| compound | space group | system | method | remark | result | experiment |
|---|---|---|---|---|---|---|
| C1 Ta2 Zr1 | Cmmm | - | DFT-HSE06 | doubtful: it includes the strain energy of another functional's geometry | heat of formation -0.53 eV atom⁻¹ | - |
| B2 YAg | - | - | DFT-PBEsol | - | unit-cell parameter a 3.581 angstrom; density ρ 7.117 g/cm^3; average nearest-neighbor distance ⟨d_NN⟩ 3.101 angstrom; mean separation ⟨d⟩ between silver and its 8 closest neighbors 3.101 angstrom | a = 3.62 Å (CsCl type, 298 K) |
| Al1 K1 S2 | C2 | - | DFT-PBEsol | - | electron effective mass 0.37 m_e | - |
| As2 B3 Sb1 | Imm2 | +2.4% biaxial strain in (010), no Poisson relaxation | DFT-PBEsol | - | total energy per atom referenced to zero strain 16.74 meV atom⁻¹; mean in-plane normal stress in the tension-positive convention 7.138 GPa | - |
| Pb3 Se3 Sn1 Te1 | R3m | -1% (0001) biaxial strain | GFN1-xTB (tight binding) | without LO-TO splitting | highest-frequency Γ mode without LO–TO splitting 201 cm⁻¹ | - |
| Mg1 Pb5 Te7 Zn1 | R3m | - | DFT-PBEsol | - | harmonic average of the effective mass of holes over crystal directions 0.486 m_e | - |
| F6 Fe1 Fr1 | R-3m | - | HSE03 | - | bulk modulus B 11 GPa | - |
| Al5 C3 N1 | P6_3mc | +3% (10-10) biaxial strain | DFT-r2SCAN | - | theoretical minimum direct energy gap 1.910 eV | - |
| Co2 In3 Nb3 | P-62m | - | DFT-PBEsol | - | average volume per atom 16.8 Å3/atom | - |
| Cd2 Cl4 I2 Mn1 | C2/m | - | r2SCAN+rVV10 | - | ω_max(Γ) of the simulation cell 225.7 cm⁻¹; largest atomic spin magnetic moment 4.554 μ_B; Cd2MnI6–Cd2MnCl6 mixing energy (P-31m endmembers as reference) 8.701 meV atom⁻¹ | - |
| Hf1 N3 V1 Zr1 | P6_3mc | - | DFT-PBEsol | - | minimum optical phonon frequency ω_min at the Γ point (imaginary modes negative) 58.03 cm⁻¹; ρ_ab (phonon-limited, 300 K) 47.86 micro-ohm cm; c-axis electron-phonon resistivity at 300 K 42.94 micro-ohm cm; electron-phonon coupling strength λ 0.379; mean free path of electrons at 300 K 6.341 nm | - |
| Ir3 Nb1 | P6_3/mmc | - | DFT (LDA) | doubtful: it includes the strain energy of another functional's geometry | heat of formation -0.64 eV atom⁻¹ | - |